gaseous Zr(MeCp)Me, name: methyl(methylcyclopentadienyl)zirconium | ωB97M-V//ωB97X-D3(BJ) (remark: not checked against measurements) | vertical ionization energy: 5.70 eV | adiabatic ionization energy: 5.60 eV | vertical electron affinity: 0.24 eV